First-principles data

| crystal | symmetry | case | theory | remark | result |
|---|---|---|---|---|---|
| Co3Si | P63/mmc | Li substituting for Si, 25% Li | LDA (VWN) | - | density of states within about 0.4 eV of the Fermi level 1.339 states/eV per atom; spin polarisation near the Fermi level -51.50 %; net spin moment of the cell 13.8 μB; largest spin moment on one atom 1.404 μB |
| magnesium ruthenium cobalt carbide MgRuCo2C | #123 | neutral Mg on the Co site (Mg_Co), calculated in a cell of 30 atoms | PBEsol | - | density of states within about 0.4 eV of the Fermi level 0.900 states/eV per atom; spin polarisation near the Fermi level -32.35 %; net spin moment of the cell 7.798 μB; largest spin moment on one atom 0.904 μB |
| intermetallic Rh6CuAl5 | #12 | - | PBEsol | - | density of states within about 0.4 eV of the Fermi level 0.286 states/eV per atom |
| Ru3Ir | P3m1 | - | vdW-DF-C09 | doubtful: the k-mesh, or the interpolation on it, may be too coarse | density of states within about 0.4 eV of the Fermi level 0.838 states/eV per atom |
| intermetallic HfPdZn4 | #191 | - | HSE06 | - | density of states within about 0.4 eV of the Fermi level 0.256 states/eV per atom |
| zirconium titanium molybdenum carbide Zr3TiMoC5 | #8 | - | MS-PBEl | - | density of states within about 0.4 eV of the Fermi level 0.230 states/eV per atom |
| intermetallic RuPt2CuAl2 | #115 | neutral Al vacancy (V_Al) (site 2 of 2), calculated in a cell of 24 atoms | vdW-DF2 | - | density of states within about 0.4 eV of the Fermi level 0.847 states/eV per atom |
| calcium cobalt silicide CaCoSi | #129 | - | mBEEF | - | density of states within about 0.4 eV of the Fermi level 0.502 states/eV per atom |
| intermetallic CuRh5Al9 | #146 | - | PBEsol | - | density of states within about 0.4 eV of the Fermi level 0.433 states/eV per atom; energy of mixing from Cu2Al3 and Rh2Al3 in the P-3m1 structure -39.65 meV/atom |
| intermetallic VPd6Cu5 | #65 | - | r2SCAN+SOC | - | density of states within about 0.4 eV of the Fermi level 0.570 states/eV per atom |
| intermetallic Fe13Co3 | #123 | neutral Fe on the Co site (Fe_Co) (site 1 of 3), calculated in a cell of 32 atoms | r2SCAN | - | density of states within about 0.4 eV of the Fermi level 0.568 states/eV per atom; spin polarisation near the Fermi level -50.68 %; net spin moment of the cell 80.42 μB; largest spin moment on one atom 2.856 μB |
| intermetallic HfCoAl2 | #123 | - | r2SCAN+rVV10 | - | density of states within about 0.4 eV of the Fermi level 0.505 states/eV per atom; spin polarisation near the Fermi level -13.92 %; largest spin moment on one atom 0.845 μB |